First-principles data

Task: estimate the r²SCAN result for Li3SrOsN3 in R-3, No. 148.
Answer: electron density-of-states effective mass 2.5 m_0, effective DOS Nc (T = 300 K) 9.7e+19 per cm³, energy difference from the first conduction band to the next with the same spin 0.01 eV, hole effective mass 2.8 m_0, valence band DOS mass 3.8 m_0 and 300 K effective density of valence-band states NV 1.9e+20 per cm³

Task: estimate the r²SCAN result for Mg2ScNpN4 in P2/m.
Answer: electron density-of-states effective mass 1.9 m_0, effective DOS Nc (T = 300 K) 6.4e+19 per cm³, energy difference from the first conduction band to the next with the same spin 0.13 eV, energy separation to the opposite-spin conduction band minimum 0.33 eV, hole effective mass 6.1 m_0 and valence band DOS mass 5.6 m_0

Q: What does r²SCAN give for Cu2S in Pn-3m, No. 224?
A: The electron density-of-states effective mass is 0.47 m_0, the effective DOS Nc (T = 300 K) is 8e+18 per cm³, the CB1–CB2 separation is 0.00 eV, the hole effective mass is 2.6 m_0, the valence band DOS mass is 6.3 m_0 and the 300 K effective density of valence-band states NV is 4e+20 per cm³.
Experimentally, Cu2S (phase not stated) has a hole mass of 0.7 m_e (300 K).

Q: What does r2SCAN+rVV10 give for In3NpBr7 in Cm?
A: The electron density-of-states effective mass is 7.1 m_0, the effective DOS Nc (T = 300 K) is 4.8e+20 per cm³, the energy difference from the first conduction band to the next with the same spin is 0.01 eV, the energy separation to the opposite-spin conduction band minimum is 0.93 eV, the hole effective mass is 0.91 m_0 and the valence band DOS mass is 0.59 m_0.

Q: What does r2SCAN+rVV10 give for BaCu2Te2 in I4/mmm, No. 139?
A: The electron density-of-states effective mass is 0.98 m_0, the effective DOS Nc (T = 300 K) is 2.4e+19 per cm³, the CB1–CB2 separation is 1.45 eV, the hole effective mass is 0.44 m_0, the valence band DOS mass is 0.70 m_0 and the 300 K effective density of valence-band states NV is 1.5e+19 per cm³.

Task: estimate the r²SCAN result for CsY(SeO3)2 in Pa-3.
Answer: electron density-of-states effective mass 2.1 m_0, effective DOS Nc (T = 300 K) 7.9e+19 per cm³, CB1–CB2 separation 0.00 eV, hole effective mass 1.6 m_0, valence band DOS mass 1.5 m_0 and 300 K effective density of valence-band states NV 4.6e+19 per cm³

Q: What does r2SCAN+rVV10 give for KAcZnS3 in P21/m?
A: The electron density-of-states effective mass is 0.55 m_0, the effective DOS Nc (T = 300 K) is 1e+19 per cm³, the CB1–CB2 separation is 0.08 eV, the hole effective mass is 2.3 m_0, the valence band DOS mass is 3.9 m_0 and the 300 K effective density of valence-band states NV is 1.9e+20 per cm³.

Task: estimate the r2SCAN+U result for Mg6NiO8 in Fm-3m, No. 225.
Answer: electron density-of-states effective mass 2.2 m_0, effective DOS Nc (T = 300 K) 8.1e+19 per cm³, CB1–CB2 separation 0.74 eV, hole effective mass 3.8 m_0, valence band DOS mass 12 m_0 and 300 K effective density of valence-band states NV 1.1e+21 per cm³

Task: estimate the r2SCAN+rVV10 result for K3PaU2As6 in C2/m, No. 12.
Answer: electron density-of-states effective mass 17 m_0, effective DOS Nc (T = 300 K) 1.8e+21 per cm³, energy difference from the first conduction band to the next with the same spin 0.00 eV, hole effective mass 2.3 m_0, valence band DOS mass 6.3 m_0 and 300 K effective density of valence-band states NV 4e+20 per cm³

Task: estimate the r²SCAN result for Tl3U2VS6 in C2/m, No. 12.
Answer: electron density-of-states effective mass 2.3 m_0, effective DOS Nc (T = 300 K) 8.5e+19 per cm³, energy difference from the first conduction band to the next with the same spin 0.00 eV, energy separation to the opposite-spin conduction band minimum 0.16 eV, hole effective mass 1.0 m_0 and valence band DOS mass 1.1 m_0

Q: What does r²SCAN give for Cs2TlIn3F12 in R-3m, No. 166?
A: The electron density-of-states effective mass is 2.3 m_0, the effective DOS Nc (T = 300 K) is 8.7e+19 per cm³, the CB1–CB2 separation is 1.69 eV, the hole effective mass is 12 m_0, the valence band DOS mass is 18 m_0 and the 300 K effective density of valence-band states NV is 1.9e+21 per cm³.

Q: What does r2SCAN+rVV10 give for C17H16N2O5 in Cc, No. 9?
A: The electron density-of-states effective mass is 24 m_0, the effective DOS Nc (T = 300 K) is 3e+21 per cm³, the CB1–CB2 separation is 0.00 eV, the hole effective mass is 18 m_0, the valence band DOS mass is 14 m_0 and the 300 K effective density of valence-band states NV is 1.4e+21 per cm³.

Task: estimate the r²SCAN result for LaBiSnO6 in P-31c.
Answer: electron density-of-states effective mass 0.61 m_0, effective DOS Nc (T = 300 K) 1.2e+19 per cm³, CB1–CB2 separation 0.43 eV, hole effective mass 3.8 m_0, valence band DOS mass 13 m_0 and 300 K effective density of valence-band states NV 1.1e+21 per cm³

Q: What does r2SCAN+rVV10 give for C15H8F5NO3 in P21, No. 4?
A: The electron density-of-states effective mass is 12 m_0, the effective DOS Nc (T = 300 K) is 1.1e+21 per cm³, the CB1–CB2 separation is 0.00 eV, the hole effective mass is 13 m_0, the valence band DOS mass is 9.9 m_0 and the 300 K effective density of valence-band states NV is 7.8e+20 per cm³.

Task: estimate the r²SCAN result for MnPaTeS2 in P21/m, No. 11.
Answer: electron density-of-states effective mass 12 m_0, effective DOS Nc (T = 300 K) 1.1e+21 per cm³, energy difference from the first conduction band to the next with the same spin 0.00 eV, hole effective mass 2.9 m_0, valence band DOS mass 2.8 m_0 and 300 K effective density of valence-band states NV 1.2e+20 per cm³

Task: estimate the r²SCAN result for NaBaBiHfO6 in F-43m, No. 216.
Answer: electron density-of-states effective mass 0.78 m_0, effective DOS Nc (T = 300 K) 1.7e+19 per cm³, CB1–CB2 separation 3.62 eV, hole effective mass 2.2 m_0, valence band DOS mass 8.7 m_0 and 300 K effective density of valence-band states NV 6.4e+20 per cm³

Task: estimate the r²SCAN result for Ag2AlTi2S6 in C2/m.
Answer: electron density-of-states effective mass 2.6 m_0, effective DOS Nc (T = 300 K) 1e+20 per cm³, energy difference from the first conduction band to the next with the same spin 0.19 eV, hole effective mass 3.1 m_0, valence band DOS mass 8.1 m_0 and 300 K effective density of valence-band states NV 5.8e+20 per cm³

Q: What does r2SCAN+rVV10 give for LaCeGeI2 in P3m1, No. 156?
A: The electron density-of-states effective mass is 1.2 m_0, the effective DOS Nc (T = 300 K) is 3.1e+19 per cm³, the energy difference from the first conduction band to the next with the same spin is 0.00 eV, the valence band DOS mass is 19 m_0, the 300 K effective density of valence-band states NV is 2e+21 per cm³ and the splitting between the top valence band and the next same-spin band is 0.36 eV.

Task: estimate the r2SCAN+U result for LuCu3Fe4O12 in Im-3.
Answer: electron density-of-states effective mass 28 m_0, effective DOS Nc (T = 300 K) 3.8e+21 per cm³, energy difference from the first conduction band to the next with the same spin 0.00 eV, hole effective mass 2.4 m_0, valence band DOS mass 4.6 m_0 and 300 K effective density of valence-band states NV 2.5e+20 per cm³

Q: What does r²SCAN give for BaBiAsO6 in P312, No. 149?
A: The electron density-of-states effective mass is 0.55 m_0, the effective DOS Nc (T = 300 K) is 1e+19 per cm³, the CB1–CB2 separation is 2.89 eV, the hole effective mass is 6.0 m_0, the valence band DOS mass is 16 m_0 and the 300 K effective density of valence-band states NV is 1.6e+21 per cm³.

Task: estimate the r2SCAN+rVV10 result for Cs2NaAsS4 in C2/m, No. 12.
Answer: electron density-of-states effective mass 2.0 m_0, effective DOS Nc (T = 300 K) 7e+19 per cm³, CB1–CB2 separation 0.01 eV, hole effective mass 1.9 m_0, valence band DOS mass 3.4 m_0 and 300 K effective density of valence-band states NV 1.6e+20 per cm³

Q: What does r²SCAN give for BaGaPO in P3m1, No. 156?
A: The electron density-of-states effective mass is 1.0 m_0, the effective DOS Nc (T = 300 K) is 2.7e+19 per cm³, the CB1–CB2 separation is 1.30 eV, the hole effective mass is 0.51 m_0, the valence band DOS mass is 1.2 m_0 and the 300 K effective density of valence-band states NV is 3.2e+19 per cm³.

Task: estimate the r²SCAN result for LiSrAuS2 in P2/c, No. 13.
Answer: electron density-of-states effective mass 0.58 m_0, effective DOS Nc (T = 300 K) 1.1e+19 per cm³, CB1–CB2 separation 0.55 eV, hole effective mass 0.78 m_0, valence band DOS mass 0.77 m_0 and 300 K effective density of valence-band states NV 1.7e+19 per cm³

Task: estimate the r2SCAN+rVV10 result for CaBiInBr6 in P-31c, No. 163.
Answer: electron density-of-states effective mass 4.0 m_0, effective DOS Nc (T = 300 K) 2e+20 per cm³, CB1–CB2 separation 0.00 eV, hole effective mass 1.1 m_0, valence band DOS mass 1.0 m_0 and 300 K effective density of valence-band states NV 2.6e+19 per cm³

Q: What does r2SCAN+U give for Ra2LaMoO6 in C2/m, No. 12?
A: The electron density-of-states effective mass is 1.6 m_0, the effective DOS Nc (T = 300 K) is 5.2e+19 per cm³, the energy difference from the first conduction band to the next with the same spin is 0.27 eV, the hole effective mass is 5.5 m_0, the valence band DOS mass is 7.1 m_0 and the 300 K effective density of valence-band states NV is 4.7e+20 per cm³.

Q: What does r2SCAN+U+rVV10 give for RbCoRhCl6 in C2?
A: The electron density-of-states effective mass is 14 m_0, the effective DOS Nc (T = 300 K) is 1.3e+21 per cm³, the energy difference from the first conduction band to the next with the same spin is 0.01 eV, the energy separation to the opposite-spin conduction band minimum is 0.00 eV, the hole effective mass is 6.5 m_0 and the valence band DOS mass is 4.6 m_0.

Task: estimate the r2SCAN+U+rVV10 result for CsCuMnCl5 in C2/c.
Answer: electron density-of-states effective mass 2.3 m_0, effective DOS Nc (T = 300 K) 8.9e+19 per cm³, energy difference from the first conduction band to the next with the same spin 0.00 eV, energy separation to the opposite-spin conduction band minimum 3.50 eV, hole effective mass 1.4 m_0 and valence band DOS mass 1.8 m_0

Q: What does r²SCAN give for Na4CeNp3S8 in R-3m, No. 166?
A: The electron density-of-states effective mass is 0.57 m_0, the effective DOS Nc (T = 300 K) is 1.1e+19 per cm³, the energy difference from the first conduction band to the next with the same spin is 0.00 eV, the energy separation to the opposite-spin conduction band minimum is 0.52 eV, the valence band DOS mass is 18 m_0 and the 300 K effective density of valence-band states NV is 1.9e+21 per cm³.

Q: What does r²SCAN give for Sr4Al6O12Te in I-43m, No. 217?
A: The electron density-of-states effective mass is 0.38 m_0, the effective DOS Nc (T = 300 K) is 6e+18 per cm³, the CB1–CB2 separation is 1.52 eV, the hole effective mass is 9.3 m_0, the valence band DOS mass is 20 m_0 and the 300 K effective density of valence-band states NV is 2.3e+21 per cm³.

Q: What does r2SCAN+rVV10 give for Ba4Ga4SnSe12 in P-421c, No. 114?
A: The electron density-of-states effective mass is 0.97 m_0, the effective DOS Nc (T = 300 K) is 2.4e+19 per cm³, the CB1–CB2 separation is 0.10 eV, the hole effective mass is 4.1 m_0, the valence band DOS mass is 8.6 m_0 and the 300 K effective density of valence-band states NV is 6.3e+20 per cm³.

Q: What does r2SCAN+rVV10 give for C10H6N8 in P21/c, No. 14?
A: The electron density-of-states effective mass is 3.7 m_0, the effective DOS Nc (T = 300 K) is 1.8e+20 per cm³, the CB1–CB2 separation is 0.17 eV, the hole effective mass is 11 m_0, the valence band DOS mass is 13 m_0 and the 300 K effective density of valence-band states NV is 1.2e+21 per cm³.

Q: What does r2SCAN+rVV10 give for Cs2TlInCl6 in Fm-3m, No. 225?
A: The electron density-of-states effective mass is 0.97 m_0, the effective DOS Nc (T = 300 K) is 2.4e+19 per cm³, the CB1–CB2 separation is 2.69 eV, the hole effective mass is 0.72 m_0, the valence band DOS mass is 2.4 m_0 and the 300 K effective density of valence-band states NV is 9.2e+19 per cm³.